{"compound": "monoclinic uranium nickel germanide (U2NiGe2)", "space_group": "C2/m, no. 12", "method": "r2SCAN", "redness minus yellowness (a* − b*)": -2.9}
{"compound": "Ge(SeO4)2", "space_group": "C2/c", "method": "r2SCAN+rVV10", "mass density [g/cm^3]": 4.03, "ΔE vs. competing phases [meV per atom]": 159, "cohesive energy Ec [eV per atom]": 3.75}